Computed values

GGA-PBEsol gives a neutral nitrogen self-interstitial in InAl3N3P (space group Cm, monoclinic) (simulation box of 24 atoms) a max. displacement of host atoms of 0.831 Å.